| formula | symmetry | system | functional | remark | result |
|---|---|---|---|---|---|
| amorphous In-Ga-Zn oxide (In:Ga:Zn = 4:2:3) | - | O atom (bonded to 1 In, 2 Ga and 1 Zn; 2.79 Å from the defect) at an O vacancy holding one H (charge +1; as H on metal; the missing O was bonded to 1 In, 1 Ga and 2 Zn; nearest metals Zn at 1.8 Å, Zn at 2.1 Å, In at 2.5 Å, Ga at 2.9 Å and Zn at 3.4 Å) | r2SCAN | such values missed their lab check; a learned potential made the glass | quadrupole coupling C_Q of ¹⁷O 2.26 MHz; field-gradient asymmetry η 0.70 |
| originally pristine β-phase Si3N4(10-10) surface that has adsorbed 2.3 HCl per square nanometer | - | 1.32 nm² cell | r2SCAN+rVV10 | a rebuilt layer, which a real surface needn't reach; from a provisional projection | mean H-N ICOHP (added H bonded to 1 N) -8.60 eV; mean H-N bond order ICOBI (added H bonded to 1 N) 0.82 |
| gas-phase reaction CHCCHCO → CHCCH + CO | - | - | RPBE//PBE0-D3(BJ) | not checked against measurements | reaction enthalpy at 298 K 219.4 kJ/mol |
| Al | Fm-3m | in compression along [111], other stresses relaxed | r2SCAN | past the first instability in r2SCAN | true compressive stress (at 14% compressive strain) 19.5 GPa; true compressive stress (at 15% compressive strain) 19.3 GPa; true compressive stress (at 16% compressive strain) 18.5 GPa |
| PH3 on the AlN(0001) surface with 3/4 ML NH2 and 1/4 ML NH3 on the top Al atoms | - | coverage 1.00 per nm², intact | r2SCAN+rVV10 | the slab has an unscreened polarization field | deformation energy of the surface 0.00 eV; deformation energy of the adsorbate 0.00 eV; interaction energy of the deformed adsorbate and surface -0.22 eV; nonlocal dispersion term of the adsorption energy -0.12 eV; zero-point energy change on adsorption 0.04 eV; highest harmonic wavenumber of the adsorbate 2408 cm-1 |
| rutile germanium dioxide | #136 | Cu_{i} diffusion, path: the lowest for long-range travel along one line, charge +2 | HSE06 | the supercell may bias an open shell's anisotropy; not checked against measurements | lowest principal value of the saddle's elastic dipole less the ground state's orientation average (positive if it expands the crystal) -0.6 eV; middle principal value of the saddle's elastic dipole less the ground state's orientation average (positive if it expands the crystal) 1.3 eV; highest principal value of the saddle's elastic dipole less the ground state's orientation average (positive if it expands the crystal) 1.3 eV |
| InGaZnO4 (amorphous, quench rate = 3 K/ps) | - | Ga atom (bonded to 5 O; 2.14 Å from the defect) at an O vacancy holding one H (charge +1; as H on metal; the missing O was bonded to 3 Ga; nearest metals Ga at 1.6 Å, Ga at 2.1 Å, Ga at 2.7 Å, Ga at 2.8 Å and In at 3.3 Å) | r2SCAN | such values missed their lab check; a learned potential made the glass; includes a lasting rearrangement of the glass | quadrupole coupling C_Q of ⁷¹Ga -23.9 MHz; field-gradient asymmetry η 0.66 |
| amorphous oxide of Ga and Zn in the atomic ratio 1:5 | - | O atom (bonded to 1 Ga and 2 Zn; 3.06 Å from the defect) at an O vacancy (charge 0; the missing O was bonded to 1 Ga and 2 Zn; nearest metals Ga at 1.6 Å, Zn at 1.7 Å, Zn at 2.4 Å, Zn at 2.8 Å and Zn at 2.8 Å) | r2SCAN | such values missed their lab check; a learned potential made the glass; the sign means little, as η is near 1 | quadrupole coupling C_Q of ¹⁷O -3.37 MHz; field-gradient asymmetry η 0.99 |
| reaction MoO2Br2(g) → MoO2Br(g) + Br(g) | - | - | PBE0-D3(BJ)//ωB97X-D3(BJ) | not checked against measurements | bond dissociation energy at 0 K 3.61 eV |
| a-ZrO2/a-Al2O3 interface with a nearby oxygen vacancy | - | 0.6 Å into the amorphous ZrO2 from interface 2, at a site bonded to 1 Al + 3 Zr | TASK | one site in one model; a metastable level in HSE06; a nearby site is lower; a lower state of another sort isn't counted; a lower structure may be missing; the same calculation in HSE06 missed its lab check | transition level above valence band of amorphous ZrO2 (+2/+1) 2.99 eV |
| 4H-silicon carbide | #186 | Co interstitial, 4H polytype, charge 0, spin 1/2, about Cs symmetry, nucleus: C with 4 Si at 1.84 to 1.97 Å and 1 Co at 2.03 Å, 2.03 Å from the atom with the most spin | HSE06 | this charge is never the stable one | isotropic ¹³C hyperfine coupling a 4.68 MHz; axial ¹³C hyperfine coupling b (A∥ = a + 2b) -2.22 MHz; net spin on the atom (in its Voronoi cell) 0.014 electrons; net s spin on the atom (in its PAW sphere) 0.001 electrons; net p spin on the atom (in its PAW sphere) 0.009 electrons |
| wurtzite AlN with Mg on 16.7% of the cation sites and Ta on 8.33% of the cation sites | - | (0001) film at +3% biaxial strain, one quasi-random Al36Mg8Ta4N48 cell | LDA | the same calculation in r2SCAN+rVV10 missed its lab check | electromechanical coupling kt² 33.0 % |
| gas-phase reaction Hf(CH3)2Cp2 + SiH3OH → Hf(OSiH3)(CH3)Cp2 + CH4 | - | second reactant: a molecular model of a lone silanol, in its smallest model; surface modeled: silica | PW6B95-D3(BJ)//ωB97X-D3(BJ) | not checked against measurements | activation enthalpy at 298 K (from separated reactants, singlet path) 6.5 kJ/mol |
| SiH(OSiH3)2-OSiH3 in water | - | before any attack on the bond shown by the dash | B3LYP-D4/C-PCM | - | Si-O distance (bond to the leaving group) 1.628 Å |
| reaction Rh(acac)(CO)2* → Rh(acac)(CO)* + CO* on Si-terminated MnP-type RhSi(011) (axes b < a < c) | - | acac: acetylacetonate | rev-vdW-DF2 | this method puts whole depositions too far uphill | reaction energy (each species adsorbed separately) -0.27 eV |
| interstitially incorporated Ru in amorphous TiO2 | - | charge +4, mean over cells | r2SCAN | a learned potential made the glass | Bader charge of Ru (at the transition state of migration) 1.77 e; net spin moment (at the transition state of migration) 1.3 μB; distance from Ru to its nearest atom (at the transition state of migration) 1.84 Å; strain energy of the glass (at the transition state of migration) 8.93 eV |
| HfF4(100) plus one HfF4 unit | - | ligand transfer F* + SiHCl(CH3)2 → Cl* + SiHF(CH3)2, which hands Cl to the added Hf atom (originally bonded to 6 F), 1.52 nm² cell | transition-state theory on r2SCAN+rVV10 | this method missed its lab check on barriers | log10 of the rate of crossing the barrier in s⁻¹ (from the gas at 1 Torr, per free site, 150 °C) -0.3; log10 of the rate of crossing the barrier in s⁻¹ (from the gas at 1 Torr, per free site, 250 °C) -0.2; log10 of the rate of crossing the barrier in s⁻¹ (from the gas at 1 Torr, per free site, 350 °C) -0.1; log10 of the rate constant of crossing the barrier in s⁻¹ (from the adsorbed state, 150 °C) 3.7; log10 of the rate constant of crossing the barrier in s⁻¹ (from the adsorbed state, 250 °C) 5.4; log10 of the rate constant of crossing the barrier in s⁻¹ (from the adsorbed state, 350 °C) 6.5 |
| Si(111), with one H on each top Si atom | - | etch step (*Si)3SiH + HCl(g) → (*Si)2SiHCl + *SiH (HCl breaking the Si-Si back bond), 1.15 nm² cell | ωB97M-V//r2SCAN+rVV10 with a CCSD(T) cluster correction | r2SCAN+rVV10 missed its lab check on barriers | activation barrier (from the adsorbed state) 2.02 eV; transition-state energy (relative to the separated reactants) 1.90 eV; reverse barrier 1.84 eV; overall barrier (largest rise from any state to a later one) 2.02 eV |
| ZrO2 with the monoclinic P21/c structure, Gd acceptors on 6.25% of the cation sublattice, O-site vacancies (1.56%) providing charge compensation | - | clamped to the polar phase's (111) plane at +2% biaxial strain, in its own lowest orientation, one quasi-random Zr30Gd2O63 cell | HSE06 on r2SCAN+rVV10 geometries | not checked against measurements; 4f levels left out | calculated band gap (counting any defect levels) 5.2 eV |
| free-standing (101) slab of tetragonal (P42/nmc) Hf0.5Zr0.5O2 with 8 cation layers | - | indexed on a 3.6 × 3.6 × 5.2 Å cell, Hf and Zr in alternate planes, with 4 × (O replaced by 2 F) on each face per 45 Å² cell | r2SCAN+rVV10 | not checked against measurements; the film left that phase as it relaxed, and what it became depends on the search | mean bond length of F bound to 2 cations (inside the film) 2.16 Å; mean Bader charge of F bound to 2 cations (inside the film) -0.80 e |
| interstitial O in amorphous In-Ga-Zn-O with an In:Ga:Zn atomic ratio of 1:3:6 | - | at a site where it rests at charge 0 as a peroxide ion, with O bonded to Zn at 2.04 Å, In at 2.27 Å, Zn at 2.34 Å, and O bonded to Zn at 1.99 Å, Zn at 2.12 Å, Fermi level at the conduction band minimum, against ½O2 | HSE06 (relaxed in HSE06) | a learned potential made the glass; not checked against measurements, and a related check on crystals missed; one site in one model | formation energy (charge 0) 1.00 eV; formation energy (charge -1) 0.07 eV; formation energy (charge -2) -1.20 eV |
| an extra N atom in amorphous Ti37Al27C36 | - | mean over cells | r2SCAN | not checked against measurements; a learned potential made the glass | zero-point correction to the activation energy of permeation (from N2 gas) 0.00 eV |
| rock-salt magnesium oxide | - | F–H defect pair (F_{O}–H_{i}), in its lowest form at each charge | r2SCAN | not checked against measurements | relaxation volume (charge 0) 11.1 Å³; slope of the formation energy with tensile biaxial strain in the (001) plane (charge 0) -160 meV/%; slope of the formation energy with tensile strain under uniaxial stress along [110] (charge 0, minimum over orientations) -112 meV/%; slope of the formation energy with tensile strain under uniaxial stress along [110] (charge 0, maximum over orientations) -40 meV/% |
| gas-phase reaction InH2(vinyl) → InH3 + C2H2 | - | - | transition-state theory on r2SCAN-D4//PBE0-D3(BJ) | not checked against measurements | log10 of the high-pressure rate constant in s⁻¹ (200 °C) -9.1; log10 of the high-pressure rate constant in s⁻¹ (300 °C) -5.2; log10 of the high-pressure rate constant in s⁻¹ (400 °C) -2.4 |
| B-substituted wurtzite AlN (8.33% of all cation sites) with neighboring c-plane cation layers filled one by one | - | stress-free, Al44B4N48 cell | PBEsol | - | static permittivity perpendicular to c (at fixed strain) 8.84; static permittivity along c (at fixed strain) 10.02 |
| barium-doped Hf0.5Zr0.5O2 in the polar Pca2_1 phase, Ba on 3.12% of cation sites with compensating V_O on 1.56% of O sites | - | (001) film at -3% biaxial strain, one quasi-random Zr16Hf15BaO63 cell | PBEsol | not checked against measurements | calculated band gap (counting any defect levels) 3.8 eV |
| biaxially strained (−3.0%) clean Si(001)-(2×1) | - | reaction Ga (second layer) + Si (top layer) → Ga (top layer) + Si (second layer) (direct exchange between the top two layers; the two bonded atoms swap places directly, with no adatom or vacancy to help), 2.22 nm² cell | transition-state theory on rev-vdW-DF2//r2SCAN+rVV10 | not checked against measurements | log10 of the rate constant of crossing the barrier in s⁻¹ (from an intermediate, 400 °C) 8.0; log10 of the rate constant of crossing the barrier in s⁻¹ (from an intermediate, 600 °C) 9.3; log10 of the rate constant of crossing the barrier in s⁻¹ (from an intermediate, 800 °C) 10.0; log10 of the rate constant of crossing the barrier in s⁻¹ (from an intermediate, 1000 °C) 10.6 |
| Sc-substituted wurtzite GaN (41.7% cation-site substitution) | - | stress-free, one quasi-random Ga28Sc20N48 cell, uniform polarization reversal through the layered hexagonal structure | r2SCAN+rVV10 | - | spontaneous polarization (half the charge switched along c) 111.4 μC/cm²; mean travel of the anions relative to the cations 1.141 Å; effective charge of an anion over its travel -3.04 e |
| intermediate 2 of the B(OH)2-NHSiH3 + HF2⁻ reaction in water (B–N scission, cluster model of SiBN) | - | 3 further explicit waters, etchant at 1 mol/L, associative path; at this point: adduct | B3LYP-D4/C-PCM | - | B-N distance (bond to the leaving group) 1.625 Å; B-F distance (new bond) 1.436 Å; angle between the new bond and the bond to the leaving group 105 degrees |
| gas-phase dissociative electron attachment e⁻ + SiCl3(acac) → SiCl2(acac) + Cl⁻ | - | acac: acetylacetonato | B2GP-PLYP-D3(BJ)//ωB97X-D3(BJ) | not checked against measurements | thermochemical threshold energy at 0 K -0.63 eV |
| amorphous HfO2 surface bearing 6.7 OH groups per nm² | - | reaction O-H* + HfCl4 → O-HfCl3* + HCl at a full inhibitor layer of 3-hexyne (bound by hexyne + H* → C6H11*; 2.5 per nm²), 1.19 nm² cell | r2SCAN+rVV10 | includes a rearrangement of the surface; one patch of a glass that a learned potential made | Bader charge of the reacting Hf atom at the transition state 2.51 e; Bader charge of the reacting Cl atom at the transition state -0.33 e |
| amorphous SiO2 bearing 4.1 OH groups per square nanometer | - | C atom (in a molecule with no bond to the surface; bonded to 3 H and C; 0.7 Å below the adsorbate-free surface's top heavy atom; one of 2 alike) of intact adsorbed (3-aminopropyl)triethoxysilane, coverage 0.69 per nm² | r2SCAN on r2SCAN+rVV10 geometries | one small patch, and a learned potential made the glass; the surface is metastable, as it has a lower form | Bader charge of C (ground state) 0.03 e; Bader charge of C (with the core hole, counting its charge) -1.11 e; adsorbate's gain of Bader electrons with the core hole (which overstates the charge transfer) 0.04; range of the initial-state C 1s shifts over the like atoms (highest less lowest) 0.12 eV |